Ti3Ag (Imm2) by GGA-PBE -> N(E) within ~0.4 eV of E_F 1.413 states/eV per atom, direction-averaged Drude plasma frequency 2.379 eV, ρ × λ (directional average) 13.08 10⁻¹⁶ Ω m², mixing energy relative to Ti and Ag in the P63/mmc structure 81.44 meV per atom
antifluorite Mg2Sn, neutral Sn vacancy (V_Sn), periodic cell with 24 atoms by r2SCAN+SOC (remark: doubtful) -> N(E) within ~0.4 eV of E_F 0.183 states/eV per atom
trigonal TaNbC2 (P3m1), Sn atom occupying a Ta lattice site (Sn_Ta), substitution level 1/9 by GGA-PBEsol -> N(E) within ~0.4 eV of E_F 0.611 states/eV per atom
tetragonal MnFe2Ni9 (P4/mmm), Li atom occupying a Ni lattice site (Li_Ni) (site 4 of 4), Li doping level: 5.56% by GGA-PBEsol -> N(E) within ~0.4 eV of E_F 0.834 states/eV per atom, DOS spin polarization near E_F -31.10 %, net spin magnetic moment per cell 27.66 μ_B, highest spin magnetic moment among all atomic sites 3.208 μ_B
cubic BaReO3 (Pm-3m), Nb atom occupying a Re lattice site (Nb_Re), Nb doping level: 25% by GGA-PBE -> N(E) within ~0.4 eV of E_F 0.475 states/eV per atom
trigonal Ti3Ta3Al2C4 (P3m1), Ag atom occupying a Ti lattice site (Ag_Ti) (site 3 of 3), Ag doping level: 16.7% by r²SCAN -> N(E) within ~0.4 eV of E_F 0.329 states/eV per atom
ZrTiN2 (R-3m), neutral Zr vacancy, 28-atom cell by DFT-LDA -> N(E) within ~0.4 eV of E_F 0.300 states/eV per atom
cubic Laves phase HfW2 by GGA-PBE -> N(E) within ~0.4 eV of E_F 0.460 states/eV per atom